Simulation summary

| compound | symmetry | functional | remark | result |
|---|---|---|---|---|
| YAsO₃ | No. 160 | GGA-PBEsol | - | direction-averaged hole mass mh (harmonic mean) 2.272 m_e; arithmetic mean of the Voigt and Reuss shear moduli 21.31 GPa; VRH Young's modulus 58.27 GPa; elastic stiffness constant C11 148.5 GPa; elastic stiffness constant C12 98.28 GPa |
| TaSbV₂O₁₀ | No. 38 | TASK | - | direction-averaged hole mass mh (harmonic mean) 1.759 m_e |
| Cs₂TeF₄Cl₂ | No. 139 | SG4 | - | direction-averaged hole mass mh (harmonic mean) 2.858 m_e |
| RbLi2BiBr5Cl | P1 | r2SCAN meta-GGA | doubtful | direction-averaged hole mass mh (harmonic mean) 2.244 m_e |
| MgCd2ZnO4 | R3m | mBJ | - | direction-averaged hole mass mh (harmonic mean) 1.386 m_e |
| MgLi₂TiSe₄ | No. 82 | GGA-PBEsol | - | direction-averaged hole mass mh (harmonic mean) 1.169 m_e; arithmetic mean of the Voigt and Reuss shear moduli 9.70 GPa; VRH Young's modulus 26.48 GPa; elastic stiffness constant C11 43.11 GPa; elastic stiffness constant C12 25.71 GPa; elastic stiffness constant C13 29.04 GPa |
| LuY₂N₃ | No. 44 | GGA-PBEsol | - | direction-averaged hole mass mh (harmonic mean) 1.512 m_e; arithmetic mean of the Voigt and Reuss shear moduli 34.03 GPa; VRH Young's modulus 93.47 GPa; isotropic Poisson ratio (VRH) 0.373; polycrystalline P-wave velocity 5.168 km s⁻¹ |
| CsLiZnO₂ | No. 119 | PBEsol+U | doubtful | direction-averaged hole mass mh (harmonic mean) 2.128 m_e |
| MgZn₅Se₆ | No. 156 | r2SCAN meta-GGA | - | direction-averaged hole mass mh (harmonic mean) 0.377 m_e |
| ordered Li₀.₅Na₀.₅Al₀.₅Ga₀.₅S₂ | No. 82 | optB86b-vdW | - | direction-averaged hole mass mh (harmonic mean) 0.715 m_e; formation energy referenced to the I-4 phases of LiNaAl₂S₄ and LiNaGa₂S₄ 1.970 meV/atom |
| SrAg₂Se₂ | No. 164 | DFT-LDA | - | direction-averaged hole mass mh (harmonic mean) 0.150 m_e; arithmetic mean of the Voigt and Reuss shear moduli 15.43 GPa; VRH Young's modulus 42.87 GPa; elastic stiffness constant C11 102.0 GPa; elastic stiffness constant C12 50.01 GPa |
| CaSnSeO6 | P312 | v2-sregTM | - | direction-averaged hole mass mh (harmonic mean) 3.905 m_e |